- β-Ga₂O₃, Pt_Ga center, most stable geometry for each charge state: r2SCAN (remark: not checked against measurements) min eig(Pij), elastic dipole tensor, q = +1, EF − E_VBM = 0 (positive for expansion) 1.6 eV, intermediate principal double-force moment of the defect (elastic dipole, positive = expansive), charge +1, Fermi level at the top of the valence band 4.0 eV, most positive principal value of the elastic dipole tensor for charge state +1, Fermi level pinned at the VBM (positive for an expansive defect) 5.1 eV
- InGaZnO₄ (amorphous, low density, 5.53 g/cm³), In atom (neighbours O at 2.09, 2.15, 2.16, 2.21, 2.24 and 2.42 Å; nearest metal Ga at 3.06 Å; 4.04 Å from the defect) at an O vacancy holding one H (charge 0; as H on metal; the missing O was bonded to 1 In and 2 Zn; nearest metals Zn at 1.3 Å, Zn at 2.1 Å, In at 2.1 Å, Ga at 3.1 Å and Zn at 3.7 Å): r2SCAN (remark: not checked against measurements; a learned potential made the glass; it may ionize in a larger cell; this method's Ga and In couplings were 30 to 70% too small in two measured radicals; the isotropic part lacks core polarization; this form is never the stable one in HSE06) isotropic ¹¹⁵In HFCC 203 MHz, weakest principal hyperfine coupling to the indium-115 nucleus 200 MHz, ¹¹⁵In hyperfine coupling tensor principal component (intermediate in magnitude) 200 MHz, largest-magnitude principal value of the ¹¹⁵In hyperfine tensor 208 MHz
- rutile TiO2 with 2 Al for Ti and 1 O vacancy in 8 formula units, lowest arrangement found, (110) film strained 50% of the way to the lattice of IrO2, space group Cm, the ideal rutile cell's axes a ≤ b: PBEsol (remark: not checked against measurements; the cell is polar, so this may be a frozen ferroelectric's response; undoped rutile TiO2 comes out much too soft; includes local shifts around the defects) ionic polarization P_ion (nominal charges) 16.6 μC/cm²
- CaTiO₃ (perovskite, 8 f.u.) with Sc-for-Ti substitution (×2) and O vacancy (×1), minimum-energy configuration among those examined, symmetry P1, at zero applied stress: r²SCAN+rVV10 (remark: not checked against measurements) maximum oxygen offset with respect to its site in the ideal structure 0.80 angstrom
- Rh(CO)₃(a) → Rh(CO)₂(a) + CO(a) on the rhodium (111) surface: r²SCAN+rVV10//rev-vdW-DF2 (remark: this method puts whole depositions too far uphill; the slab's lower magnetic state isn't used) ΔE_rxn (species adsorbed separately) -0.18 eV
- sapphire (Al₂O₃), Fe_Al center, net magnetization 5 μB (q = 0), 4 μB (q = -1): r2SCAN (remark: such barriers missed their lab check, and real ones can be far lower) Marcus activation energy for electron capture by the defect in charge state 0 1.30 eV, classical barrier for hole capture at charge state -1 (configuration-coordinate diagram) 1.83 eV, activation barrier for capture of a hole at charge -1, Marcus model 1.65 eV
- single Ti atom adsorbed on clean GaN(101̄0), non-reacted adsorption configuration: PBEsol (remark: the same calculation in r2SCAN+rVV10 missed its lab check) adatom adsorption energy vs. free atom, sign chosen so that positive means bound 4.96 eV
- polar Pca2₁ phase of Hf₀.₅Zr₀.₅O₂ with 6.25 cat.% Yb and compensating vacancies on 1.56% of O sites, 0 GPa, Hf₁₅Zr₁₅Yb₂O₆₃ quasirandom supercell, single configuration: r2SCAN (remark: not checked against measurements) unit-cell parameter a 5.274 angstrom, b-axis lattice constant 5.063 angstrom, cell parameter c 5.102 angstrom
- distorted cubic TaN(100) without adsorbates, C atom (bonded to H and 2 C, and to Ta of the surface) of intact adsorbed hexafluoroacetylacetone (enol), areal coverage of 0.65 per square nanometer: PBEsol ΔSCF on r²SCAN+rVV10 geometries (remark: not checked against measurements; the thin slab distorts; the surface is metastable, as it has a lower form; the slab is probably too thin, so it may be 0.4 eV off) core-level C 1s binding-energy shift (relative to C bonded to H and 2 C in gaseous Hhfac, after adding the adsorbate-free surface's work function) -3.35 eV
- the gas-phase reaction Ge2H6 + H2O → GeH2(GeH3)(OH) + H2: PBE0-D3(BJ) (remark: not checked against measurements; the barrier from the reactants' complex may be much higher) single-step enthalpy of the transition state relative to separated reactants at 298 K 187.8 kJ mol⁻¹, entropy of activation at 298 K and 1 bar (elementary step, from separated reactants) -125 J/(mol K)
- amorphous-phase HfO₂, reaction Hf-O + HBr → Hf-Br + H-O of one molecule with one Hf-O bond, FS of the reaction at a single 2.21 Å bond chosen for low ETS, 7 O around the attacked Hf and 3 Hf around the leaving O, its other bonds at 93° and 122° to this one: r²SCAN+rVV10 (remark: a learned potential made the glass; other bonds change too; the molecule splits at another bond first; the attacked bond doesn't fully break) leaving-group distance d(Hf–O_lg) at the attacked Hf 2.23 angstrom, distance between the attacked Hf and the Br of the molecule 3.01 angstrom, distance between the attacking molecule's bromine and the transferring hydrogen 1.90 angstrom, distance of the transferred hydrogen atom from the leaving oxygen atom 0.99 angstrom
- a-In–Ga–Zn–O with cation ratio In:Ga:Zn = 5:1:3, O atom (bonded to 2 In and 2 Zn; 3.92 Å from the defect) at interstitial H (charge +1; as a hydroxyl; nearest metals In at 2.5 Å, In at 2.6 Å, In at 2.7 Å, In at 2.7 Å and In at 3.0 Å): HSE06 on r²SCAN geometries (remark: such values missed their lab check; a learned potential made the glass) ¹⁷O quadrupole coupling C_Q (eQV_zz/h) -1.47 MHz